{"formula": "Cs1 F12 Sc3 Tl2", "sg": "R3̄m", "xc": "r2SCAN shifted to the HSE06 gap", "onset of direct absorption at 1 per μm [eV]": 6.80, "calculated onset above band gap [eV]": 0.32, "onset of direct absorption at 10 per μm [eV]": 6.87, "direct absorption at 589 nm [per μm]": 0.00, "efficiency of an ideal solar cell 0.5 μm thick by direct absorption [%]": 0.0}
{"formula": "WNiB2", "sg": "Pnma", "xc": "r2SCAN", "states at Fermi level with spin-orbit coupling [per eV per atom]": 0.21, "cohesive energy with spin-orbit coupling [eV/atom]": 6.46}
{"formula": "CsRhF4", "sg": "P-1", "xc": "r2SCAN shifted to the HSE06 gap", "refractive index at 589 nm (at 31° from b)": 1.58, "refractive index at 589 nm (at 50° from c)": 1.62, "refractive index at 589 nm (at 17° from a)": 1.63}
{"formula": "C18 Er10 Mn13", "sg": "I4̄3m", "xc": "r2SCAN", "nearest neighbours (C–C) [Å]": 1.39, "nearest neighbours (Mn–C) [Å]": 1.86, "nearest neighbours (Mn–Mn) [Å]": 2.24, "nearest neighbours (Er–C) [Å]": 2.46}